compound & symmetry & functional & result \\
\hline
AlInGaAsP$_2$ & C222$_1$ & DFT (LDA) & energy of mixing from In2GaAsP2 and Al2GaAsP2 in the I-4m2 structure -1.622 meV/atom; highest zone-centre vibration of the computed cell 427.7 cm⁻¹ \\
ScInSe$_2$ & R3m & SevenNet-l3i5 (machine-learned potential) & shear modulus (Hill average) 12.02 GPa; Young's modulus (Hill average) 32.01 GPa; elastic constant C11 55.85 GPa; elastic constant C12 20.86 GPa; elastic constant C13 20.81 GPa; elastic constant C33 48.95 GPa \\